DFT results

With r²SCAN+rVV10, we obtain for the tetragonal AgCuHgGeTe₄(114) surface [#82] a surface energy of 0.5 J/m2. With r2SCAN, we obtain for the monoclinic LaY(BO₃)₂(100) surface [#14] a surface energy of 1.0 J/m2. Calculations on the cubic LiCd₃(221) surface [#221] with LDA yield a surface energy of 0.8 J/m2. With r2SCAN, we obtain for the (010) surface of KCo2Al8Si [Cmmm] (no spin) a surface energy of 1.2 J/m2. Calculations on the tetragonal CuZn₂GaTe₄(101) surface [#121] with r2SCAN yield a surface energy of 0.4 J/m2. With r2SCAN, we obtain for the trigonal Mg₃Ta₆O₁₁(0001) surface [#164] a surface energy of 1.6 J/m2. With r2SCAN, we obtain for the (101) surface of Mg4Hg2Si [P4/mmm] a surface energy of 0.7 J/m2. Calculations on the cubic Li₃Pd(110) surface [#225] with r2SCAN yield a surface energy of 0.7 J/m2. With r2SCAN, we obtain for the (010) surface of Mo2B [Fddd] a surface energy of 3.1 J/m2. With r2SCAN, we obtain for the cubic BaLa₂Te₄(110) surface [#227] a surface energy of 0.5 J/m2. With r2SCAN, we obtain for the cubic CdZnAl₄O₈(311) surface [#216] (remark: may be polar) a surface energy of 1.7 J/m2. With r2SCAN, we obtain for the (010) surface of omeiite (OsAs2) [Pnnm] a surface energy of 1.6 J/m2.